DFT results

| Formula | Case | Theory | Remark | Result |
|---|---|---|---|---|
| bare (100) face of W | one impact of a neutral 15 eV He atom, projectile launched perpendicular to the surface, aimed to miss top-layer tungsten by 0.93 Å and tungsten 1.5 Å deep by 1.44 Å, 0 K substrate, depths taken from the highest host atom, negative above it | r²SCAN molecular dynamics | one trajectory, not a mean | distance from the impinging particle to its closest neighbor after 0.5 fs of simulation time 3.50 angstrom; distance from the impinging particle to its closest neighbor after 2.9 fs of simulation time 2.88 angstrom; distance from the impinging particle to its closest neighbor after 5.3 fs of simulation time 2.27 angstrom; distance from the impinging particle to its closest neighbor after 7.8 fs of simulation time 1.70 angstrom; distance from the impinging particle to its closest neighbor after 10.5 fs of simulation time 1.27 angstrom; distance from the impinging particle to its closest neighbor after 13.6 fs of simulation time 1.53 angstrom |
| bare (111) face of Pt | one impact of a neutral 4 eV Xe atom, impact at 45° to the surface normal on a slab at 0 K, incoming line at perpendicular distances of 1.72 and 1.99 Å from two uppermost Pt atoms, depth positive below the highest host atom and negative above | r²SCAN molecular dynamics | one trajectory, not a mean | distance from the impinging particle to its closest neighbor after 1.3 fs of simulation time 4.45 angstrom; distance from the impinging particle to its closest neighbor after 27.2 fs of simulation time 4.12 angstrom; distance from the impinging particle to its closest neighbor after 53.7 fs of simulation time 3.65 angstrom; distance from the impinging particle to its closest neighbor after 80.2 fs of simulation time 3.09 angstrom; distance from the impinging particle to its closest neighbor after 107.3 fs of simulation time 2.58 angstrom; distance from the impinging particle to its closest neighbor after 136.7 fs of simulation time 2.32 angstrom |
| chlorinated monoclinic HfO2(-111), with 2.3 terminal Cl and 6.9 bridging Cl per nm² | one impact of a neutral 25 eV Ar atom, incident along the normal, aimed at a point 0.1 Å from the highest Hf atom, on a line that passes 0.10 Å from Hf at the top and 1.27 Å from O 1.5 Å below the top, slab at 0 K, depths below the host's highest atom, negative above it | r²SCAN molecular dynamics | one trajectory, not a mean | distance from the impinging particle to its closest neighbor after 36.7 fs of simulation time 1.66 angstrom; distance from the impinging particle to its closest neighbor after 48.8 fs of simulation time 2.46 angstrom; distance from the impinging particle to its closest neighbor after 58.9 fs of simulation time 2.82 angstrom; distance from the impinging particle to its closest neighbor after 68.7 fs of simulation time 3.15 angstrom; distance from the impinging particle to its closest neighbor after 88.2 fs of simulation time 3.71 angstrom; distance from the impinging particle to its closest neighbor after 98 fs of simulation time 4.06 angstrom |
| F-Si(100)(2×1) with one Si-F bond on each dimer atom | one impact of a neutral 25 eV Ar atom, incident along the normal, aimed at a point 0.1 Å from the highest Si atom, on a line that passes 0.59 Å from F 1.5 Å above the top and 0.10 Å from Si at the top, slab at 0 K, depths below the host's highest atom, negative above it | r²SCAN molecular dynamics | one trajectory, not a mean | distance from the impinging particle to its closest neighbor after 1.2 fs of simulation time 3.23 angstrom; distance from the impinging particle to its closest neighbor after 7.1 fs of simulation time 2.59 angstrom; distance from the impinging particle to its closest neighbor after 13.1 fs of simulation time 1.99 angstrom; distance from the impinging particle to its closest neighbor after 19.7 fs of simulation time 1.59 angstrom; distance from the impinging particle to its closest neighbor after 21.3 fs of simulation time 1.59 angstrom; distance from the impinging particle to its closest neighbor after 30.3 fs of simulation time 2.28 angstrom |
| amorphous SiO2 with free OH at a surface density of 1.4 groups/nm² | one impact of a neutral 25 eV Ar atom, target at 0 K, bombarded at normal incidence, line of incidence 0.34 Å from O (0.6 Å below the surface) and 1.46 Å from Si (1.2 Å below), depth zero at the highest host atom, negative on the vacuum side | r²SCAN molecular dynamics | one trajectory, not a mean; a learned potential made the glass | distance from the impinging particle to its closest neighbor after 49.4 fs of simulation time 2.18 angstrom; distance from the impinging particle to its closest neighbor after 67.4 fs of simulation time 2.49 angstrom; distance from the impinging particle to its closest neighbor after 100.4 fs of simulation time 2.67 angstrom; distance from the impinging particle to its closest neighbor after 148.4 fs of simulation time 2.32 angstrom; distance from the impinging particle to its closest neighbor after 262.4 fs of simulation time 2.99 angstrom; distance from the impinging particle to its closest neighbor after 329.9 fs of simulation time 3.74 angstrom |
| graphite(0001) surface | one impact of a neutral 36 eV Ar atom, incident along the normal, aimed at a point 0.1 Å from the highest C atom, on a line that passes 0.10 Å from C at the top and 1.36 Å from C at the top, slab at 0 K, depths below the host's highest atom, negative above it | r²SCAN molecular dynamics | one trajectory, not a mean | distance from the impinging particle to its closest neighbor after 1 fs of simulation time 3.42 angstrom; distance from the impinging particle to its closest neighbor after 5.9 fs of simulation time 2.77 angstrom; distance from the impinging particle to its closest neighbor after 10.9 fs of simulation time 2.14 angstrom; distance from the impinging particle to its closest neighbor after 16.2 fs of simulation time 1.59 angstrom; distance from the impinging particle to its closest neighbor after 21.7 fs of simulation time 1.37 angstrom; distance from the impinging particle to its closest neighbor after 24.6 fs of simulation time 1.47 angstrom |